[GGA-PBEsol] CaCrMnP2 [I-4m2]: volume = 14.7 Å³ per atom
[r²SCAN+D3(BJ)-ATM] In4NSbAs2 [Pm, no. 6]: volume = 25.8 Å³ per atom